DFT results

| crystal | symmetry | method | energy of the cheapest swap of two unlike atoms [eV] |
|---|---|---|---|
| ZnCd4Te5 | R3m, #160 | r2SCAN | -0.19 |